Relaxed structures from a DFT study of these cases:
- a Si dangling bond (backed by two Si and one O) with added F near the interface of HfSiO4 on Si(001)
- a Si dangling bond (backed by two Si and one O) near the interface of HfSiO4 on Si(001)

They can include metastable forms and reference structures, such as a clean host or a free molecule. Learned potentials proposed many of the starting structures, and made any amorphous part.

A periodic cell (FH3Hf19O88Si123), relaxed in r2SCAN:
234
Lattice="10.8885 0 0 0 10.8885 0 -1.2979 0.0441 32.6726" pbc="T T T"
O 9.255 1.441 0.135
O 1.224 3.937 0.117
O 3.592 6.829 0.068
Si 4.828 5.791 0.429
Si 5.624 10.261 0.437
Si 0.257 5.234 0.466
Si 8.111 2.511 0.629
Si 7.435 8.669 0.618
Si 10.363 0.362 0.678
Si 2.545 7.937 0.717
Si 2.283 2.927 0.847
Si 9.332 4.191 1.735
Si 6.483 1.253 1.759
Si 6.457 6.888 1.786
Si 3.841 9.541 1.847
Si 3.869 4.197 1.942
Si 9.198 9.585 1.873
Si 1.036 1.411 2.066
Si 1.108 6.742 2.065
Si 7.891 5.502 3.087
Si 5.204 2.7 3.16
Si 10.561 8.189 3.222
Si 2.474 10.89 3.239
Si 7.861 0.041 3.272
Si 10.58 2.861 3.3
Si 5.126 8.164 3.275
Si 2.505 5.457 3.406
Si 6.572 4.1 4.505
Si 3.812 1.398 4.58
Si 9.225 1.436 4.606
Si 9.193 6.831 4.565
Si 1.085 9.535 4.577
Si 6.505 9.546 4.614
Si 1.082 4.116 4.694
Si 3.83 6.851 4.709
Si 10.616 0.045 5.921
Si 5.222 5.442 5.947
Si 5.152 0.036 5.96
Si 2.448 2.722 5.987
Si 7.883 2.782 5.961
Si 10.576 5.504 5.965
Si 2.427 8.213 5.998
Si 7.865 8.182 5.964
Si 1.077 1.368 7.341
Si 6.52 1.405 7.305
Si 3.825 4.107 7.303
Si 9.243 4.128 7.34
Si 1.055 6.848 7.327
Si 3.794 9.576 7.349
Si 9.252 9.564 7.283
Si 6.534 6.813 7.351
Si 7.884 0.026 8.643
Si 2.443 5.476 8.643
Si 2.433 0.029 8.722
Si -0.283 2.751 8.689
Si 5.173 2.758 8.672
Si 7.892 5.469 8.725
Si -0.293 8.215 8.671
Si 5.154 8.189 8.694
Si 3.825 1.411 10.038
Si 9.215 1.38 10.029
Si 1.107 4.122 10.025
Si 3.771 6.825 10.045
Si 6.543 9.559 10.036
Si 6.51 4.102 10.07
Si 9.254 6.862 10.051
Si 1.063 9.537 10.062
Si 5.184 0.044 11.387
Si 7.848 2.708 11.421
Si 2.493 2.789 11.389
Si -0.253 5.496 11.374
Si 5.138 5.479 11.41
Si 2.419 8.173 11.434
Si 7.885 8.198 11.425
Si -0.32 10.902 11.38
Si 1.101 1.386 12.633
Si 9.245 4.123 12.664
Si 3.829 9.564 12.721
Si 6.486 1.362 12.85
Si 3.828 4.129 12.832
Si 1.067 6.812 12.829
Si 6.492 6.838 12.768
Si 9.229 9.565 12.805
Si -0.233 2.762 13.931
Si 2.437 0.047 14.007
Si 7.85 5.406 14.045
Si 5.164 8.252 14.145
Si 5.149 2.751 14.245
Si 2.464 5.481 14.209
Si -0.325 8.18 14.169
Si 7.845 10.87 14.214
Si 9.314 1.455 15.296
Si 1.05 4.041 15.422
Si 9.083 6.827 15.436
Si 1.147 9.571 15.406
Si 3.662 1.385 15.51
Si 6.599 4.08 15.579
Si 3.851 6.877 15.553
Si 6.518 9.501 15.689
Si -0.134 0.2 16.611
Si -0.505 5.305 16.586
Si 5.618 5.88 16.717
Si 8.354 2.971 16.798
Si 2.73 8.53 16.827
Si 4.891 10.793 16.827
Si 2.007 2.449 16.893
Si 7.315 7.549 16.89
O 9.356 4.206 17.255
O 0.893 1.278 17.38
O 3.843 9.642 17.528
H 9.973 10.34 17.625
O 0.317 6.187 17.673
O 5.346 0.822 18.113
O 8.196 2.042 18.1
H 5.245 5.526 18.109
O 2.062 8.214 18.289
O 2.369 2.987 18.376
O 7.618 7.541 18.503
Hf 0.566 7.17 19.315
O 3.133 0.643 19.619
Si 4.766 1 19.608
O -0.329 0.452 19.84
O 9.895 8.566 19.773
Hf 3.178 9.417 19.898
Hf 8.821 1.721 19.958
Hf 1.499 2.096 19.981
O 9.795 5.886 20.006
O -0.132 3.262 20.146
O 4.137 7.732 20.097
O 5.073 2.447 20.231
O 4.314 5.046 20.249
O 7.491 0.386 20.3
O 1.926 6.251 20.325
O 1.252 9.215 20.347
O 8.305 3.638 20.445
Hf 8.226 7.29 20.368
Si -0.248 9.844 20.511
O 5.182 10.536 20.473
Si 9.695 4.389 20.719
Si 3.497 6.368 20.738
Si 4.223 3.619 21.007
O 2.683 3.167 21.095
O 7.579 8.988 21.275
Si 6.602 10.362 21.443
O 7.028 6.223 21.656
O 1.368 0.947 21.891
O 9.317 1.659 22.107
O 3.15 9.759 22.057
O -0.646 9.904 22.073
O 9.939 4.731 22.294
O 3.599 6.564 22.319
O 9.278 7.36 22.349
O 4.886 3.881 22.497
O 5.716 9.244 22.609
Si 2.647 0.293 22.72
O 6.895 0.571 22.652
O 3.818 1.348 22.919
Si 8.003 1.668 23.123
Si 9.642 6.033 23.223
Hf 7.326 8.002 23.198
Hf -0.201 0.393 23.319
Hf 6.537 5.038 23.327
Hf 4.11 8.188 23.325
O 7.329 3.115 23.363
O 5.718 6.963 23.9
O 2.053 7.993 24.014
O 8.231 5.901 24.057
O 1.835 10.901 24.11
Hf 4.554 2.684 24.192
O 0.025 6.176 24.186
O 8.886 0.99 24.352
O 7.82 9.139 24.663
Si 1.329 6.812 24.876
O 5.683 1.325 25.001
O -0.251 10.014 24.956
O 5.606 4.385 25.165
O 2.434 5.66 25.198
O 3.949 9.19 25.165
O 2.994 3.106 25.325
Hf 1.724 9.423 25.73
Hf 8.846 10.314 25.801
Si 2.517 4.388 26.198
O 0.957 7.664 26.203
Si 5.902 1.102 26.564
Si 4.512 9.267 26.688
O 7.43 0.672 26.914
O 9.814 1.165 26.946
O 1.057 4.279 26.921
O 5.045 10.734 27.04
O 5.633 8.164 27.074
Hf 5.701 4.425 27.207
O 5.625 2.496 27.299
O 1.151 10.573 27.251
O 3.579 4.608 27.436
O 8.954 9.16 27.408
O 3.143 9.114 27.524
O 7.618 4.723 27.729
Si 0.18 0.76 27.826
O 1.131 1.998 28.357
Si 5.768 7.654 28.634
Hf 8.38 1.096 28.676
O 5.163 6.143 28.65
Hf 0.595 4.077 28.765
O 9.559 3.206 28.872
Si 8.445 8.884 28.907
O 3.593 0.85 29.02
Si 8.642 4.602 28.975
O -0.924 5.609 29.047
O 7.353 7.676 29.013
O -0.627 0.322 29.198
Si 2.337 1.672 29.513
O 5.25 3.806 29.545
O 7.817 10.263 29.467
O 1.612 5.69 29.638
O 4.868 8.574 29.59
Hf 3.669 5.03 29.696
Hf 3.304 9.791 29.666
O 7.168 2.075 29.801
O 2.41 3.284 29.844
O -1.11 8.498 29.82
O 1.59 8.71 29.925
O 7.724 4.557 30.322
Si 6.547 3.408 30.432
Hf 0.18 7.002 30.38
O 1.624 0.537 30.454
Hf 0.17 10.065 30.714
O 3.963 5.377 31.589
O 3.843 10.264 31.562
O -0.932 6.074 31.72
H 6.562 8.305 31.922
O 6.119 3.212 31.97
O -1.003 10.823 32.047
O 0.379 8.421 32.062
F 1.793 2.226 32.352

A periodic cell (FH3Hf19O88Si123), relaxed in HSE06:
234
Lattice="10.8885 0 0 0 10.8885 0 -1.2979 0.0441 32.6726" pbc="T T T"
O 3.598 6.816 0.095
O 9.263 1.424 0.159
O 1.215 3.923 0.155
Si 4.829 5.775 0.441
Si 0.255 5.223 0.485
Si 5.621 10.245 0.455
Si 8.118 2.494 0.637
Si 7.43 8.659 0.645
Si 10.365 0.342 0.697
Si 2.546 7.921 0.728
Si 2.279 2.915 0.87
Si 9.332 4.176 1.748
Si 6.486 1.238 1.768
Si 6.456 6.871 1.801
Si 3.842 9.523 1.862
Si 9.195 9.573 1.894
Si 3.87 4.184 1.957
Si 1.036 1.393 2.084
Si 1.107 6.731 2.078
Si 7.891 5.487 3.097
Si 5.207 2.684 3.167
Si 10.56 8.175 3.235
Si 7.859 0.03 3.285
Si 10.579 2.847 3.31
Si 5.125 8.146 3.285
Si 2.476 10.873 3.251
Si 2.505 5.444 3.417
Si 6.573 4.084 4.511
Si 3.815 1.383 4.585
Si 9.224 1.423 4.614
Si 9.193 6.816 4.572
Si 1.085 9.519 4.585
Si 6.504 9.53 4.621
Si 1.083 4.101 4.7
Si 3.83 6.837 4.718
Si 10.616 0.03 5.923
Si 5.223 5.425 5.948
Si 5.152 0.02 5.963
Si 2.449 2.706 5.988
Si 7.883 2.769 5.966
Si 10.576 5.489 5.968
Si 2.426 8.198 6.002
Si 7.864 8.166 5.967
Si 1.077 1.353 7.339
Si 6.521 1.389 7.304
Si 3.826 4.091 7.301
Si 9.244 4.113 7.341
Si 1.055 6.833 7.326
Si 6.534 6.797 7.349
Si 9.253 9.549 7.281
Si 3.793 9.562 7.349
Si 7.886 0.011 8.637
Si 2.445 5.46 8.637
Si 2.433 0.015 8.719
Si -0.282 2.735 8.684
Si 5.173 2.743 8.667
Si 7.893 5.454 8.721
Si -0.292 8.201 8.666
Si 5.155 8.173 8.688
Si 3.825 1.397 10.029
Si 9.216 1.365 10.02
Si 1.109 4.106 10.016
Si 3.772 6.811 10.036
Si 9.255 6.847 10.042
Si 6.545 9.543 10.026
Si 6.511 4.087 10.062
Si 1.064 9.522 10.055
Si 5.186 0.03 11.371
Si 7.849 2.692 11.41
Si 2.495 2.776 11.379
Si -0.251 5.48 11.358
Si 5.14 5.465 11.397
Si 2.421 8.159 11.422
Si 7.887 8.184 11.413
Si -0.319 10.888 11.369
Si 1.103 1.373 12.619
Si 9.248 4.109 12.646
Si 3.833 9.551 12.703
Si 6.486 1.346 12.833
Si 3.831 4.116 12.817
Si 1.069 6.794 12.81
Si 6.494 6.824 12.752
Si 9.23 9.551 12.789
Si -0.232 2.75 13.911
Si 2.444 0.035 13.986
Si 7.853 5.392 14.023
Si -0.323 8.162 14.143
Si 5.169 8.239 14.124
Si 5.153 2.738 14.225
Si 2.469 5.468 14.19
Si 7.841 10.852 14.195
Si 9.309 1.441 15.269
Si 1.054 4.029 15.4
Si 9.084 6.814 15.41
Si 1.153 9.551 15.371
Si 3.668 1.374 15.489
Si 3.859 6.868 15.528
Si 6.607 4.066 15.555
Si 6.517 9.483 15.671
Si -0.133 0.179 16.563
Si -0.502 5.295 16.559
Si 5.627 5.869 16.686
Si 8.359 2.956 16.777
Si 2.735 8.521 16.803
Si 4.891 10.78 16.81
Si 2.003 2.429 16.863
Si 7.324 7.534 16.87
O 9.361 4.193 17.214
O 0.897 1.253 17.315
O 3.84 9.635 17.503
H 9.986 10.324 17.589
O 0.306 6.174 17.654
O 5.345 0.802 18.101
O 8.209 2.043 18.088
H 5.245 5.508 18.072
O 2.069 8.201 18.261
O 2.347 2.955 18.352
O 7.635 7.525 18.48
Hf 0.58 7.157 19.289
O 3.146 0.637 19.614
Si 4.777 0.99 19.597
O -0.329 0.439 19.822
O 9.911 8.55 19.76
Hf 8.825 1.714 19.948
Hf 3.189 9.41 19.884
Hf 1.516 2.096 19.984
O 9.809 5.876 19.999
O -0.122 3.249 20.147
O 4.143 7.726 20.066
O 5.08 2.441 20.213
O 4.332 5.043 20.242
O 7.491 0.385 20.296
O 1.944 6.245 20.297
O 1.263 9.209 20.317
O 8.323 3.63 20.437
Hf 8.238 7.282 20.351
Si -0.235 9.833 20.492
O 5.19 10.53 20.465
Si 9.71 4.38 20.712
Si 3.509 6.367 20.716
Si 4.242 3.616 20.995
O 2.703 3.169 21.082
O 7.583 8.977 21.257
Si 6.611 10.353 21.432
O 7.05 6.219 21.651
O 1.377 0.941 21.881
O 3.157 9.754 22.046
O 9.321 1.641 22.099
O -0.625 9.893 22.051
O 9.95 4.725 22.285
O 3.608 6.581 22.293
O 9.285 7.351 22.335
O 4.903 3.87 22.486
O 6.909 0.552 22.648
O 5.728 9.233 22.598
Si 2.651 0.284 22.711
O 3.812 1.343 22.924
Si 8.012 1.652 23.117
Si 9.653 6.028 23.208
Hf 7.337 7.992 23.181
Hf -0.197 0.378 23.305
Hf 6.556 5.026 23.318
Hf 4.122 8.183 23.324
O 7.337 3.096 23.356
O 5.73 6.95 23.879
O 8.246 5.892 24.044
O 2.073 7.976 24.021
O 1.831 10.885 24.093
Hf 4.558 2.68 24.186
O 0.038 6.171 24.164
O 8.897 0.976 24.343
O 7.842 9.113 24.655
Si 1.332 6.802 24.873
O -0.25 10.01 24.945
O 5.673 1.32 25.004
O 5.62 4.373 25.155
O 2.427 5.65 25.209
O 3.947 9.184 25.171
O 3.003 3.108 25.321
Hf 1.72 9.415 25.721
Hf 8.848 10.297 25.795
Si 2.522 4.377 26.203
O 0.947 7.659 26.188
Si 5.902 1.092 26.561
Si 4.5 9.266 26.696
O 7.427 0.65 26.907
O 1.07 4.255 26.93
O 9.805 1.148 26.958
O 5.04 10.731 27.042
O 5.613 8.159 27.082
Hf 5.708 4.416 27.203
O 1.142 10.574 27.232
O 5.643 2.488 27.295
O 3.59 4.596 27.434
O 8.954 9.154 27.412
O 3.132 9.119 27.527
O 7.622 4.714 27.731
Si 0.175 0.744 27.83
O 1.122 1.978 28.369
Si 5.755 7.644 28.637
Hf 8.378 1.077 28.672
O 5.16 6.13 28.651
Hf 0.593 4.059 28.768
O 9.558 3.191 28.867
Si 8.442 8.872 28.907
O 3.583 0.831 29.039
Si 8.643 4.583 28.975
O 7.339 7.676 29.008
O -0.923 5.586 29.057
O -0.629 0.303 29.2
Si 2.326 1.652 29.522
O 7.822 10.25 29.471
O 5.258 3.799 29.555
O 1.607 5.669 29.647
O 4.852 8.553 29.595
Hf 3.671 5.009 29.706
Hf 3.297 9.778 29.686
O 7.173 2.063 29.797
O 2.407 3.265 29.84
O -1.119 8.477 29.826
O 1.578 8.701 29.933
O 7.729 4.538 30.321
Si 6.556 3.391 30.435
Hf 0.173 6.982 30.39
O 1.616 0.517 30.461
Hf 0.157 10.046 30.723
O 3.951 5.36 31.6
O 3.84 10.244 31.583
O -0.924 6.054 31.737
O 6.138 3.191 31.973
H 6.56 8.298 31.952
O 0.387 8.399 32.068
O -1.003 10.794 32.071
F 1.78 2.225 32.366
